A C atom (in C4H10GaO3; bonded to 3 H and C; one of 2 alike) of the adsorbed product of the step O-GaEt2* + O3 → O-GaEt(OOOEt)* (earlier: GaEt3 binds at O-H and loses Et as C2H6) on SiO2(101) (α-cristobalite, single SiOH: 4.9 nm⁻²) (surface concentration Γ = 0.61 nm⁻²) was studied in HSE06 ΔSCF on r2SCAN+rVV10 geometries (remark: its lab check passed, but had no case like this; the product may have lower forms), where its C 1s BE (vs. E_vac of the adsorbate-free surface, one-point calibration to experiment) equals 290.06 eV.